Computed values

- Au$_2$Ba$_5$O$_8$ in I4/mmm, no. 139: PBEsol (remark: doubtful) static ε$_r$ 18.8